Calculated properties

Formula  Case  Method  Remark  Net spin moment of the cell [μB]  Largest spin moment on one atom [μB]
B3 MgTe  magnesium-site sodium (Na$_\text{Mg}$), substitution level 1/16  LDA  doubtful: the moment doesn't fit the electron count, so bands are partly filled on this k-mesh  0.692  0.044